DFT results

- PtAg5 (P4/mmm): PBEsol density of states within about 0.4 eV of the Fermi level 0.360 states/eV per atom
- Co4Si (I4/m): PBEsol+DMFT largest lasting moment of a d shell in the paramagnet 0.377 μB, largest instantaneous moment of a d shell 1.467 μB, mass enhancement of the quasiparticles 1.667
- monoclinic Ir2 V1 (C2/m): PET-OMAD-S (machine-learned potential) bulk modulus 310 GPa
- orthorhombic Pb1 S1 Se1 (P2_12_12), 2 + 2 superlattice: PBEsol onset of strong absorption (10 per μm) 0.945 eV, reflectance at 589 nm 34.93 %, refractive index at 589 nm 3.449, extinction coefficient at 589 nm 1.186, refractive index at 193 nm 1.352, extinction coefficient at 193 nm 1.913
- monoclinic Au1 Cs2 Cu1 Se2 (C2/m): r²SCAN+D4 (remark: doubtful) hole mass (harmonic mean over directions) 0.452 m_e
- inverse perovskite Sr3SnO: HISS computed band gap 0.3 eV
- orthorhombic Co3 Mo4 Nb2 Ru3 (Pmm2), 2 + 2 superlattice: r²SCAN net magnetic moment 0.3 μB/atom
- rhombohedral Li1 Se2 Sm1 (R-3m): HSE06 net magnetic moment 1.3 μB/atom
- InGaSe2, sheet, two layers, parallel, Se over Ga: LDA binding energy of the two layers 0.155 J/m²
- orthorhombic In1 Nb4 Pd1 (Cmmm): vdW-DF-cx (remark: doubtful: it includes the strain energy of another functional's geometry) formation energy -0.2 eV/atom
- rhombohedral Ag2 Ba1 Ga1 (R-3m): r²SCAN formation energy -0.3 eV/atom
- hexagonal C1 Hf1 S1 Zr1 (P-6m2): HSE06 formation energy -1.5 eV/atom
- Hf3Zr3N2 (R32), 1 + 1 superlattice: r²SCAN density of states within about 0.4 eV of the Fermi level 0.668 states/eV per atom
- BaSrS6 (C2), 1 + 1 superlattice: HSEsol computed band gap 2.1 eV
- tetragonal As1 Au2 K1 (I-42d): SCAN (remark: doubtful) mean electron effective mass 0.29 m_e
- As2 S1 Te2, sheet, two layers, parallel, Te over Te: rVV10 binding energy of the two layers 0.295 J/m²
- Fe4InGa (P-3m1), 2 + 2 superlattice: PBEsol density 8.715 g/cm³, mean distance to the nearest neighbour 2.489 Å, lattice constant a 4.111 Å, lattice constant c 10.62 Å, mean distance from In to its 14 nearest neighbours 2.764 Å, mean distance from Ga to its 14 nearest neighbours 2.681 Å
- HfGeO4 (I41/a): PBEsol (remark: doubtful) hole mass (harmonic mean over directions) 1.376 m_e
- triclinic Pb3 S1 Se1 Sn3 Te4 (P1), 2 + 2 superlattice: HSE06 density 6.989 g/cm³, mean distance to the nearest neighbour 2.933 Å, lattice constant a 7.710 Å, lattice constant b 8.879 Å, lattice constant c 11.10 Å, mean distance from S to its 6 nearest neighbours 3.053 Å
- tetragonal Au3 Ta1 Zn2 (P4/mmm): LDA computed band gap 0.0 eV
- tetragonal Ag2 In2 La1 (I4/mmm): r²SCAN density of states within about 0.4 eV of the Fermi level 0.567 states/eV per atom
- orthorhombic B3 Cr1 Nb1 (Amm2), 1 + 1 superlattice: PBEsol mean distance from Nb to its 7 nearest neighbours 2.342 Å
- hexagonal Am1 I6 La1 (P-6), 1 + 1 superlattice: v2-sregTM (remark: doubtful) computed band gap 0.0 eV
- orthorhombic SiS2: r²SCAN+D3(BJ) shear modulus (Hill average) 8.23 GPa, Young's modulus (Hill average) 21.31 GPa, Poisson's ratio (Hill average) 0.296
- hexagonal Ge1 Si1 Y1 (P6/mmm), 3 + 3 superlattice: HSE06 formation energy -0.5 eV/atom
- tetragonal Au1 Cu2 Ga1 S4 (I-42m): PBEsol formation energy -0.3 eV/atom
- Ga2TeSe, sheet, two layers, turned 180°, Se over Te: PBEsol+D3(BJ) (remark: doubtful) ionization energy 4.7 eV
- tetragonal Co2 Ir2 Rh1 (P4/m), 1 + 1 superlattice: PBEsol net magnetic moment 0.5 μB/atom
- tetragonal Mo1 O4 Sn1 (I4_1md): PBEsol reflectance at 589 nm 15.49 %, refractive index at 589 nm 2.264, extinction coefficient at 589 nm 0.247, refractive index at 193 nm 2.168, extinction coefficient at 193 nm 1.112
- orthorhombic Ca1 Ce3 S2 Se2 (Pmm2), 2 + 2 superlattice: PBEsol mean distance from S to its 6 nearest neighbours 2.848 Å
- CsKV2N4 (F-43m): SevenNet-0 (machine-learned potential) longitudinal speed of sound in a polycrystal 6.188 km/s, transverse speed of sound in a polycrystal 2.706 km/s, elastic Debye temperature 346.2 K
- tetragonal Al4 As1 Au3 Sr2 (P-4m2): r²SCAN formation energy -0.7 eV/atom